Simulation summary

LAK on r2SCAN geometries run on a-In–Ga–Zn–O with cation ratio In:Ga:Zn = 2:1:3, O atom (bonded to 2 In and 2 Zn; 3.81 Å from the defect) at interstitial H (charge -1; as H on metal; nearest metals Zn at 1.6 Å, Zn at 1.9 Å, Zn at 2.1 Å, Zn at 2.3 Å and Zn at 3.0 Å) (remark: such values missed their lab check; a learned potential made the glass; usually not the lowest form at this charge; the sign means little, as η is near 1) finished: ¹⁷O quadrupole coupling C_Q (eQV_zz/h) = 1.44 MHz
HSE06 on r2SCAN geometries run on amorphous In-Ga-Zn oxide (In:Ga:Zn = 1:3:6), Zn atom (bonded to 4 O; 3.55 Å from the defect) at an O vacancy holding one H (charge +1; as H on metal; the missing O was bonded to 1 In, 1 Ga and 1 Zn; nearest metals Ga at 2.0 Å, Zn at 2.3 Å, In at 2.7 Å, Zn at 3.3 Å and Zn at 3.5 Å) (remark: such values missed their lab check; a learned potential made the glass; includes a lasting rearrangement of the glass) finished: ⁶⁷Zn NMR quadrupolar coupling parameter C_Q = -15.4 MHz
DD-PBE0 on HSE06 geometries run on diamond (carbon), substitutional copper atom, charge 0, spin 3/2, about Td symmetry, nucleus: Cu with 4 C at 1.79 Å, part of the defect and with the most spin finished: Voronoi spin population of the atom = 0.715 electrons
r2SCAN+rVV10 run on vacuum-separated HfO2 (111) slab containing 8 cation planes and constructed from the nonpolar orthorhombic structure (space group Pbcn), indexed with a = 4.9 Å, b = 5.7 Å, c = 5.2 Å, no adsorbates (remark: not checked against measurements) finished: eff. coordination no., cation layer 1 from the surface, avg. of both faces = 4.9, eff. coordination no., cation layer 2 from the surface, avg. of both faces = 5.9, eff. coordination no., cation layer 3 from the surface, avg. of both faces = 5.9, eff. coordination no., cation layer 4 from the surface, avg. of both faces = 5.9
rev-vdW-DF2 run on parallel bilayer of SnS2 on H-MoTe2 midway between AbA BcA and AbA CaB stacking, stacking listed bottom to top, anions in uppercase, layers strained to a common in-plane lattice constant (remark: not checked against measurements; rough, as the gap is nearly or fully closed; sensitive to the choice of valence shells) finished: ΔE relative to AbA BcA stacking = 34.41 meV per unit cell, vertical distance between the nearest atomic planes of adjacent layers = 3.302 Å
transition-state theory on r2SCAN+rVV10 (no better than guessing on published processes) run on bare Mo(110) versus amorphous Si3N4 with 4.3 NH2 and 4.3 NH per nm², initial uptake of dicarbonyl(methylcyclopentadienyl)(nitrosyl)molybdenum after the inhibitor (dimethylamino)trimethylsilane (100 Pa; a full layer wherever it stays), precursor at 10 Pa (remark: this method missed its lab check on sticking probabilities; first steps on ideal surfaces, not a film's selectivity; one patch of a glass that a learned potential made; the slab has a lower form; this approach missed its lab check on selectivity; uptake on Mo(110) is rough) finished: log10 of the uptake rate ratio of Mo(110) to Si3N4 at 150 °C = 6.7, log10 of the uptake rate ratio of Mo(110) to Si3N4 at 250 °C = 5.4, log10 of the uptake rate ratio of Mo(110) to Si3N4 at 350 °C = 4.5
r2SCAN ΔSCF run on InGaZnO4 (amorphous), nearest metal to an H on metal at an O vacancy holding one H (charge -1; with two electrons trapped on metals) (remark: not checked against measurements; a learned potential made the glass; some sites may ionize in a larger cell; some sites include a lasting rearrangement of the glass; most sites are probably less stable than at charge +1) finished: 1σ of the Zn 2p CLS (N = 15 sites with Zn as that atom) = 0.19 eV
r2SCAN-D4//ωB97X-D3(BJ) run on reaction CHFBrI(g) → CHFBr(g) + I(g) (remark: not checked against measurements) finished: dissociation energy at 0 K = 1.96 eV
ωB97M-V/C-PCM//B3LYP-D4 run on OH⁻ pathway for Si–O cleavage of the SiO_xN_y model cluster Si(NH2)2(OH)-OSiH3 in water, 3 additional explicit H₂O, etchant at 1 mol L⁻¹, associative reaction path (remark: this method missed its lab check) finished: G_rel of the reactant complex (RC) at 25 °C, with the infinitely separated reactants set to zero = -4.1 kJ mol⁻¹, activation free energy ΔG‡ from the isolated reactants to TS1 at 25 °C (H transfer with formation of the Si-O bond) = 45.3 kJ mol⁻¹, ΔG(separated reactants → intermediate adduct) at 25 °C = 15.6 kJ mol⁻¹, free energy of the second transition state (Si–O bond breaking) relative to the isolated reactants at 25 °C = 35.3 kJ mol⁻¹, Gibbs free energy of the product complex relative to the separated reactants at 25 °C = 14.1 kJ mol⁻¹
PBE0-D3(BJ)/SMD//B3LYP-D4 run on cleavage of the B–O bond in the borosilicate glass model cluster B(OH)2-OSi(OH)3 by aqueous HF, 3 additional explicit H₂O, etchant at 1 mol L⁻¹, associative reaction path (remark: this method missed its lab check) finished: activation free energy at 25 °C (largest rise from the reactants or any earlier minimum) = 47.3 kJ mol⁻¹, log10 of the Eyring rate constant per bond (s⁻¹) at 25 °C and 1 M etchant = 4.5
r2SCAN run on m-zirconia, barium atom occupying a zirconium lattice site, q = -2 (remark: HSE06 may give another structure) finished: mean Bader charge on the 2 O atoms in the lower-valued of 2 groups at 2.4 Å from the defect centre = -1.32 e, Bader charge on a single O atom at 2.4 Å from the defect centre, the higher of 2 distinct values there = -1.27 e, q_Bader(O) for one atom 2.5 Å from the defect center = -1.33 e, mean Bader charge on the 2 O atoms in the lower-valued of 2 groups at 2.6 Å from the defect centre = -1.35 e, Bader charge on a single O atom at 2.6 Å from the defect centre, the higher of 2 distinct values there = -1.29 e, q_Bader(Zr) for one atom 3.4 Å from the defect center = 2.62 e
RPBE run on tungsten disilicide in I4/mmm, C11b crystal, pulled along [001], hydrostatic confining pressure held at 4 GPa, other stresses relaxed, stress and strain exclude the hydrostatic preload finished: true stress in tension at 1% strain = 4.96 GPa, true stress in tension at 2.5% strain = 11.5 GPa, true stress in tension at 5% strain = 20.4 GPa, true stress in tension at 7.5% strain = 27.2 GPa